Simulation summary

interstitial O near the interface of amorphous Al2O3 on amorphous SiO2, 2.7 Å into the amorphous Al2O3 from interface 1, bonded to 1 Al + 1 Si at charge 0, bonded to 3 Al at charge -2 / HISS (remark: one site in one model; a metastable level in HSE06; includes a wider rearrangement of the stack; not converged with the cell's size; its depth differs with its charge; the same calculation in HSE06 missed its lab check) / (-1/-2) charge transition level above the VBM of amorphous Al₂O₃: 1.03 eV